optB88-vdW run on SnGe2Sb6S3Te9 (Cm) (remark: doubtful: it includes the strain energy of another functional's geometry) finished: mixing energy relative to GeSb₂STe₃ and SnSb₂STe₃ in the R3m structure = 0.059 meV/atom